Task: estimate the r2SCAN result for a Ga atom (bonded to 4 O at 1.83 to 1.90 Å) (the 3rd highest in coupling of 3 such) in gallium zinc oxide (amorphous, 5 Ga per 1 Zn) (defect-free, quenched sample 7) (remark: such values missed their lab check; a learned potential made the glass).
Answer: NQCC C_Q for Ga-71 -17.9 MHz and EFG tensor asymmetry 0.38